{"compound": "polar orthorhombic hafnium dioxide", "space_group": "Pca2₁", "system": "W_Hf defect, charge +1, spin 1/2, about C1 symmetry, nucleus: Hf with 7 O at 2.03 to 2.26 Å, 3.48 Å from the atom with the most spin", "method": "DD-PBE0 on HSE06 geometries", "remark": "hardly checked against measurements for such a metal; the electron may be partly the host's own; the isotropic part lacks core polarization", "isotropic component of the ¹⁷⁷Hf hyperfine tensor [MHz]": 8.90, "axial part (A∥ − A_iso)/2 of the ¹⁷⁷Hf hyperfine tensor [MHz]": 0.40}